First-principles data

According to r2SCAN+rVV10, the reaction HfCp2Me2 → Hf(C5H5)2Me* + Me* (HfCp2Me2 = bis(cyclopentadienyl)dimethylhafnium) on Cu(111) (clean surface) (supercell area of 0.88 nm²) has a Bader partial charge on the reacting Hf atom in the transition-state structure of 2.10 e and a Bader partial charge on the reacting C atom in the transition-state structure of -0.42 e.
According to r2SCAN+rVV10, the reaction O-Hf(NMe2)3* + H2O → O-Hf(NMe2)2(OH)* + HNMe2 (co-reactant's ligand exchange; following O-H* + Hf(NMe2)4 → O-Hf(NMe2)3* + HNMe2; the grafted Hf is bonded to one O and one OH of the surface) on OH-terminated amorphous InGaZnO4 (6.9 OH/nm²) (surface supercell of 1.16 nm²) (remark: one patch of a glass that a learned potential made; other bonds change too; the saddle covers only a later part of the step) has a q_Bader of the reacting Hf atom at the TS of 2.59 e and a q_Bader of the reacting N atom at the TS of -1.12 e.
According to r2SCAN+rVV10, the reaction N-Hf(NMe2)3* + N2H4 → N-Hf(NMe2)2(NHNH2)* + HNMe2 (co-reactant's ligand exchange; following N-H* + Hf(NMe2)4 → N-Hf(NMe2)3* + HNMe2; the grafted Hf is bonded to one NH and one NH2 of the surface) on β-Si3N4 (0001) surface with NH2 and NH densities of 6.0 and 6.0 nm⁻², respectively (surface supercell of 1.50 nm²) has a q_Bader of the reacting Hf atom at the TS of 2.48 e and a q_Bader of the reacting H atom at the TS of 0.49 e.
At the r2SCAN+rVV10 level, the reaction Hf(NMe2)4 → Hf(NMe2)3* + NMe2* (Hf(NMe2)4 = tetrakis(dimethylamido)hafnium) on bare C54-TiSi2(001) (1.57 nm² cell) (remark: the slab has a lower form) shows a Bader partial charge on the reacting Hf atom in the transition-state structure of 2.14 e and a Bader partial charge on the reacting N atom in the transition-state structure of -1.21 e.
According to r2SCAN+rVV10, the reaction MeSH → SMe* + H* (by S-H scission; MeSH = methanethiol) on a-HfO2 with a surface OH coverage of 6.7 per nm² (supercell area of 1.19 nm²) (remark: one patch of a glass that a learned potential made; other bonds change too) has a Bader partial charge on the reacting Hf atom in the transition-state structure of 2.67 e, a Bader partial charge on the reacting O atom in the transition-state structure of -1.27 e, a Bader partial charge on the reacting S atom in the transition-state structure of -0.46 e and a Bader partial charge on the reacting H atom in the transition-state structure of 0.42 e.
According to r2SCAN+rVV10, the reaction HfCl4 → HfCl3* + Cl* at a full inhibitor layer of (dimethylamino)trimethylsilane (bound by SiMe3(NMe2) → SiC5H14N* + ½ H2; 1.9 per nm²) on bare Ru(0001) (1.57 nm² cell) (remark: the inhibitors move aside, over an unknown barrier) has a Bader partial charge on the reacting Hf atom in the transition-state structure of 2.10 e and a Bader partial charge on the reacting Cl atom in the transition-state structure of -0.60 e.
According to r2SCAN+rVV10, the reaction HfCl4 → HfCl3* + Cl* on Rh(111) (clean surface) (supercell area of 0.99 nm²) (remark: r2SCAN+rVV10's magnetism here may be an artefact) has a Bader partial charge on the reacting Hf atom in the transition-state structure of 2.15 e and a Bader partial charge on the reacting Cl atom in the transition-state structure of -0.49 e.
At the r2SCAN+rVV10 level, the reaction O-Hf(C5H5)(NMe2)2* + H2S → O-Hf(C5H5)(NMe2)(SH)* + HNMe2 (co-reactant's ligand exchange; following O-H* + HfCp(NMe2)3 → O-Hf(C5H5)(NMe2)2* + HNMe2; the grafted Hf is bonded to one O of the surface) on α-cristobalite SiO2(101) with 4.9 single silanols per nm² (1.63 nm² cell) shows a q_Bader of the reacting Hf atom at the TS of 2.44 e, a q_Bader of the reacting N atom at the TS of -1.23 e, a q_Bader of the reacting S atom at the TS of -0.48 e and a q_Bader of the reacting H atom at the TS of 0.36 e.
According to r2SCAN+rVV10, the reaction HfCp(OMe)3 → Hf(C5H5)(OMe)2* + OMe* (HfCp(OMe)3 = (cyclopentadienyl)trimethoxohafnium) on W(110) (clean surface) (supercell area of 1.13 nm²) has a Bader partial charge on the reacting Hf atom in the transition-state structure of 2.01 e and a Bader partial charge on the reacting O atom in the transition-state structure of -1.18 e.
According to r2SCAN+rVV10, the reaction HfCl4 → HfCl3* + Cl* at a full inhibitor layer of aniline (bound by aniline → aniline*; 1.8 per nm²) on Pt(111) (clean surface) (supercell area of 1.67 nm²) has a Bader partial charge on the reacting Hf atom in the transition-state structure of 2.27 e and a Bader partial charge on the reacting Cl atom in the transition-state structure of -0.57 e.